According to r2SCAN, CaNiRuB2 [I-4m2] has a magnitude of e²qQ/h at the Ni site of 8.81 MHz, a highest Ni NQR frequency of 4.41 MHz, an EFG tensor eigenvalue Vzz for Ru of 9.33 ×10²¹ V/m², a ruthenium electric field gradient (EFG) asymmetry parameter of 0.00, a magnitude of e²qQ/h at the Ru site of 104 MHz and a highest Ru NQR frequency of 31.1 MHz.

At the r2SCAN level, Na2Cu(AsO4)(CO3) [No. 11] shows a magnitude of e²qQ/h at the As site of 9.47 MHz and a highest As NQR frequency of 4.76 MHz.

According to r2SCAN, Y3ScPd2 [No. 71] has a magnitude of e²qQ/h at the Pd site of 210 MHz and a highest Pd NQR frequency of 56.9 MHz.

According to r2SCAN+rVV10, CsBePaSe4 [P21/m] has a magnitude of e²qQ/h at the Be site of 0.162 MHz, a highest Be NQR frequency of 0.088 MHz, an EFG tensor eigenvalue Vzz for Pa of -36.9 ×10²¹ V/m² and a protactinium electric field gradient (EFG) asymmetry parameter of 0.98.

At the r2SCAN+rVV10 level, BiSbAs [No. 12] shows a magnitude of e²qQ/h at the Sb site of 86.4 MHz, a highest Sb NQR frequency of 23.0 MHz, an EFG tensor eigenvalue Vzz for As of 6.70 ×10²¹ V/m², an arsenic electric field gradient (EFG) asymmetry parameter of 0.84, a magnitude of e²qQ/h at the As site of 50.4 MHz and a highest As NQR frequency of 28.0 MHz.

According to r2SCAN, HfTi2As2 [P4/mbm] has a magnitude of e²qQ/h at the Ti site of 17.8 MHz, a highest Ti NQR frequency of 3.57 MHz, an EFG tensor eigenvalue Vzz for As of 4.61 ×10²¹ V/m², an arsenic electric field gradient (EFG) asymmetry parameter of 0.72, a magnitude of e²qQ/h at the As site of 34.7 MHz and a highest As NQR frequency of 18.8 MHz.

According to r2SCAN, K3NaRe2O9 [No. 194] has a magnitude of e²qQ/h at the Re site of 695 MHz and a highest Re NQR frequency of 209 MHz.

At the r2SCAN+rVV10 level, NaMgAsTe3 [P21/m] shows a magnitude of e²qQ/h at the Mg site of 3.45 MHz, a highest Mg NQR frequency of 1.03 MHz, an EFG tensor eigenvalue Vzz for As of -5.28 ×10²¹ V/m², an arsenic electric field gradient (EFG) asymmetry parameter of 0.38, a magnitude of e²qQ/h at the As site of 39.7 MHz and a highest As NQR frequency of 20.3 MHz.

At the r2SCAN level, NbRuAs [No. 189] shows a magnitude of e²qQ/h at the Ru site of 42.9 MHz and a highest Ru NQR frequency of 12.8 MHz.

At the r2SCAN level, Ba(ClO3)2 [Fdd2] shows a magnitude of e²qQ/h at the Cl site of 57.0 MHz and a highest Cl NQR frequency of 28.5 MHz.

According to r2SCAN+U, PaZrMoO6 [No. 163] has a magnitude of e²qQ/h at the Mo site of 1.02 MHz, a highest Mo NQR frequency of 0.307 MHz, an EFG tensor eigenvalue Vzz for O of 4.19 ×10²¹ V/m², an oxygen electric field gradient (EFG) asymmetry parameter of 0.39, a magnitude of e²qQ/h at the O site of 2.59 MHz and a highest O NQR frequency of 0.756 MHz.

According to r2SCAN, SrCaY2In4 [R-3m] has a magnitude of e²qQ/h at the Ca site of 0.053 MHz, a highest Ca NQR frequency of 0.011 MHz, an EFG tensor eigenvalue Vzz for Y of 0.23 ×10²¹ V/m² and an yttrium electric field gradient (EFG) asymmetry parameter of 0.00.

At the r2SCAN level, Nb2VFe3 [No. 194] shows a magnitude of e²qQ/h at the V site of 3.45 MHz, a highest V NQR frequency of 0.739 MHz, an EFG tensor eigenvalue Vzz for Fe of -3.14 ×10²¹ V/m² and an iron electric field gradient (EFG) asymmetry parameter of 0.21.

At the r2SCAN+rVV10 level, K7O2I2Br [I4/mmm] shows a magnitude of e²qQ/h at the I site of 15.0 MHz, a highest I NQR frequency of 4.50 MHz, an EFG tensor eigenvalue Vzz for Br of -1.45 ×10²¹ V/m², a bromine electric field gradient (EFG) asymmetry parameter of 0.00, a magnitude of e²qQ/h at the Br site of 10.8 MHz and a highest Br NQR frequency of 5.40 MHz.

According to r2SCAN, TiV4Cr [P4/mmm] has a magnitude of e²qQ/h at the Cr site of 7.78 MHz and a highest Cr NQR frequency of 3.89 MHz.

At the r2SCAN level, Cd(SH)Cl [No. 31] shows a magnitude of e²qQ/h at the Cl site of 16.1 MHz and a highest Cl NQR frequency of 8.27 MHz.

At the r2SCAN+rVV10 level, RbSbOSe [No. 9] shows a magnitude of e²qQ/h at the Sb site of 421 MHz, a highest Sb NQR frequency of 124 MHz, an EFG tensor eigenvalue Vzz for O of -9.13 ×10²¹ V/m², an oxygen electric field gradient (EFG) asymmetry parameter of 0.83, a magnitude of e²qQ/h at the O site of 5.65 MHz and a highest O NQR frequency of 1.54 MHz.

At the r2SCAN+U level, BaNiTeO6 [No. 149] shows a magnitude of e²qQ/h at the O site of 7.43 MHz and a highest O NQR frequency of 2.06 MHz.

According to r2SCAN+rVV10, Ba6Sb2I3Br [C2/m] has a magnitude of e²qQ/h at the Br site of 25.6 MHz and a highest Br NQR frequency of 12.8 MHz.

At the r2SCAN level, Sc3Pd2Zn3 [P-62m] shows a magnitude of e²qQ/h at the Pd site of 196 MHz, a highest Pd NQR frequency of 58.7 MHz, an EFG tensor eigenvalue Vzz for Zn of 5.33 ×10²¹ V/m², a zinc electric field gradient (EFG) asymmetry parameter of 0.76, a magnitude of e²qQ/h at the Zn site of 15.7 MHz and a highest Zn NQR frequency of 4.32 MHz.

At the r2SCAN level, La2TiS5 [No. 62] shows a magnitude of e²qQ/h at the Ti site of 17.8 MHz and a highest Ti NQR frequency of 3.64 MHz.

According to r2SCAN+rVV10, ScZrSb2 [No. 141] has a magnitude of e²qQ/h at the Zr site of 1.06 MHz, a highest Zr NQR frequency of 0.319 MHz, an EFG tensor eigenvalue Vzz for Sb of 0.79 ×10²¹ V/m², an antimony electric field gradient (EFG) asymmetry parameter of 0.52, a magnitude of e²qQ/h at the Sb site of 10.4 MHz and a highest Sb NQR frequency of 2.98 MHz.

At the r2SCAN level, Sr2ZnPtO6 [No. 148] shows a magnitude of e²qQ/h at the Zn site of 1.44 MHz, a highest Zn NQR frequency of 0.432 MHz, an EFG tensor eigenvalue Vzz for O of 12.0 ×10²¹ V/m², an oxygen electric field gradient (EFG) asymmetry parameter of 0.04, a magnitude of e²qQ/h at the O site of 7.43 MHz and a highest O NQR frequency of 2.23 MHz.

According to r2SCAN, HfNiGa [P-62c] has a magnitude of e²qQ/h at the Ga site of 12.3 MHz and a highest Ga NQR frequency of 7.09 MHz.